With GGA-PBEsol, we obtain for NaBGeO4 (space group No. 82) a second-order elastic constant C33 of 127.5 GPa, a second-order elastic constant C44 of 46.20 GPa, a ν_VRH of 0.282, a polycrystalline P-wave velocity of 6.634 km/s, a vt (polycrystal) of 3.655 km/s and a Debye characteristic temperature from elastic data of 537.3 K. With GGA-PBEsol, we obtain for Pt8Mo2WCr (space group No. 139) a formation enthalpy of -0.32 eV per atom. Calculations on TiYGe (space group No. 129) with r²SCAN yield a density of states within about 0.2 eV of the Fermi energy of 0.932 states/eV per atom. With r²SCAN, we obtain for CdHgMgS3 (space group No. 44) a ρ of 4.869 g/cm3, an average nearest-neighbor distance of 2.502 Å, an a of 4.130 Å, a b lattice parameter of 4.132 Å, a unit-cell parameter c of 17.33 Å and a mean Cd-site bond distance (CN = 4) of 2.543 Å. With SG4, we obtain for Mg5CaGe2O2 (space group No. 44) a density of states within about 0.4 eV of the Fermi energy of 0.112 states/eV per atom. Calculations on YLiTe2 (space group No. 123) with HSE yield a formation enthalpy of -1.43 eV per atom. Calculations on GaZn2Y3 (space group No. 123) with r²SCAN yield an atomic volume of 22.7 Å3/atom. Calculations on NiRhF6 (space group R-3) (-2.4% biaxial strain in the (0001) plane) with GGA-PBEsol yield an atomic volume of 11.4 Å3/atom. Calculations on Zn3PbTe4 (space group No. 215) with GGA-PBEsol yield a lowest zone-center optical phonon frequency (negative if imaginary) of 29.14 cm⁻¹. With LDA, we obtain for 1T-VS2 (ε_[11-20] = +2.4%, uniaxial) (remark: doubtful) a lowest zone-center optical phonon frequency (negative if imaginary) of 251.4 cm⁻¹. Measurements on Zr3Al (Pm-3m) find a density of 5.971 g/cm³ (X-ray density). Calculations on D019 Zr3Al with r²SCAN yield a ρ of 5.921 g/cm3, an average nearest-neighbor distance of 3.015 Å, an a of 6.203 Å, a unit-cell parameter c of 5.062 Å and a mean Al-site bond distance (CN = 12) of 3.084 Å. Calculations on Ta2CaO6 (space group No. 12) with GGA-PBEsol yield a Debye characteristic temperature from elastic data of 392.6 K.